Simulation summary

NaBiO2 in R-3m by DFT (PBEsol) → m_e* 0.33 m_e
tetragonal PZT 50/50 in I4/m, no. 87, +3% biaxial strain parallel to (001) by DFT (PBE) (remark: doubtful: the result may have an error that comes from the set-up or the analysis) → m_e* 0.86 m_e
hexagonal silica in P6322, no. 182 by revPBE → m_e* 3.76 m_e [measured: SiO2 (amorphous): electron mass = 0.5 m_e (film, tunnelling effective mass, thermally grown thin oxide, Fowler-Nordheim tunnelling)]
hexagonal magnesium selenide in P63mc, no. 186 by r2SCAN meta-GGA → m_e* 0.22 m_e
trigonal CdZn3SeTe3 in P3m1, no. 156, pressurized to 3 GPa by r²SCAN+SOC → m_e* 0.14 m_e
monoclinic Ge4Se3Te in Pm, no. 6 by DFT-LDA → m_e* 0.22 m_e
hexagonal Rb5CuSe3 in P-62m, no. 189, +2% biaxial strain parallel to (11-20) by r2SCAN meta-GGA → m_e* 0.28 m_e
MgB2ZrO6 in R-3, -2.25% biaxial strain in the (0001) plane by DFT (PBE) (remark: doubtful) → m_e* 2.59 m_e
Cd4Se2STe in Pmm2, +3% uniaxial strain along [100], other dimensions held by DFT (PBE) → m_e* 0.05 m_e
orthorhombic germanium difluoride in P212121, no. 19, -4.5% biaxial strain parallel to (100) by rev-vdW-DF2 → m_e* 0.96 m_e
cubic CsKSnCl6 in F-43m, no. 216, uniaxial [001] strain of -2.4% by DFT (PBE) → m_e* 0.60 m_e
tetragonal LiLaSb2O7 in I-4m2, no. 119 by DFT-LDA (remark: doubtful: the gap is so narrow that the bands may be inverted) → m_e* 0.24 m_e
orthorhombic CsCu2I3 in Cmcm, no. 63 by DFT (PBE) → m_e* 0.27 m_e
Sn2GeSiO8 in C2, -1% biaxial strain in the (001) plane by DFT (PBEsol) → m_e* 0.45 m_e
tetragonal BaPbTi2O6 in I4mm, no. 107 by DFT-LDA (remark: doubtful) → m_e* 0.67 m_e
indium monosulfide, freestanding sheet, uniaxially strained in-plane by +1.6%, normal to a shortest lattice vector by r²SCAN+D4 → m_e* 0.25 m_e
Na2CO3 in C2/m by mBJ → m_e* 3.44 m_e
HfZrO4 in R-3m by AM05 → m_e* 0.83 m_e
orthorhombic HfTi3O8 in Immm, no. 71, +1.5% biaxial strain parallel to (001) by AM05 (remark: doubtful) → m_e* 1.00 m_e
trigonal InGa3S4 in P3m1, no. 156 by DFT-LDA → m_e* 0.17 m_e
h-boron nitride in P63/mmc, no. 194, pressurized to 3 GPa by DFT (PBE) → m_e* 0.44 m_e
rhombohedral MgZnGe2O6 in R3, no. 146, uniaxial [11-20] strain of +1.2% by DFT (PBEsol) → m_e* 0.27 m_e
zinc-blende InP in F-43m, -2% uniaxial strain along [111] by r²SCAN+rVV10 → m_e* 0.08 m_e [measured: unstrained InP (F-43m): electron mass = 0.08 m_e (300 K)]
GaAl6N7 in R3m, at 5 GPa by r2SCAN meta-GGA → m_e* 0.38 m_e